According to DFT (LDA), C13H17Br2N5O2Pt in P-1, no. 2 (in the unit cell of C13H17Cl2N5O2Pt) has a calculated smallest direct gap of 1.387 eV.